Simulation summary

BiSbS₃, two-dimensional structure, on the lattice of BiSbSe3 by HSE06 hybrid DFT (remark: doubtful) -> E_vac − E_VBM 6.6 eV
Sb4S3Te3, sheet, +1% biaxial strain in its plane by DFT (PBE) (remark: doubtful) -> E_vac − E_VBM 6.0 eV
WMoSeTe3, sheet by WC (remark: doubtful) -> E_vac − E_VBM 5.0 eV
ZrNBr, two-dimensional structure, -1% biaxial strain in its plane by HSE06 hybrid DFT -> E_vac − E_VBM 6.8 eV
CrCl₃, two-dimensional structure by DFT (PBEsol) -> E_vac − E_VBM 6.5 eV
BiSbTe₃, two-dimensional structure, -0.75% uniaxial strain in its plane, at right angles to a shortest lattice vector by DFT (PBEsol) -> E_vac − E_VBM 5.1 eV
PtSe₂, two-dimensional structure, +3% biaxial strain in its plane by DFT (PBEsol) -> E_vac − E_VBM 5.7 eV
PbSnI₆, two-dimensional structure, +2.4% biaxial strain in its plane by HSE06+D3(BJ) -> E_vac − E_VBM 6.8 eV